* [Ni(C6H15NO3)(H2O)2]2+ cation in aqueous media, octahedral, triplet, ligand bound by 3 alcohol OH and 1 amine N, protonated at coordinated alcohol O ×3; ligand, in any protonation state: triethanolamine: ωB97M-V/SMD//B3LYP-D4 with no outer waters Wiberg bond order of the Ni–N(amine) bond 0.23, lowest Wiberg bond order from Ni to the ligand's alcohol OH 0.15, highest Wiberg bond order from Ni to the ligand's alcohol OH 0.17, smallest WBI between Ni and a coordinated water molecule 0.15, highest Wiberg bond index (WBI) between Ni and a coordinated water molecule 0.17